Computed values

formula & space group & functional & formation enthalpy [eV per atom] \\
\hline
Ba$_2$Nb$_2$O$_8$Pb & No. 166 & r2SCAN meta-GGA & -2.84 \\